Calculated properties

| Crystal | Space group | System | Theory | Remark | Electron work function [eV] |
|---|---|---|---|---|---|
| zirconium indium carbide (Zr6InC) | R-3 | (11-20) surface plane, t_film = 4.3 Å | HSE | - | 3.39 |
| HfTiS4 | - | Ta substituting for Hf in a sheet, 1 in 6 | GGA-PBEsol | doubtful | 5.51 |
| Mg-Ti-Ir compound Mg5TiIr6 | - | slab model of the (001) surface, ~13 Å slab cut parallel to {110} of the cubic parent structure, with Cd occupying the outermost Mg sites | GGA-PBEsol | - | 4.33 |
| Y-Rh-Pd compound Y5RhPd4 | P4/mmm | (1 1 0) surface plane, t_film = 9.8 Å | r²SCAN | - | 3.27 |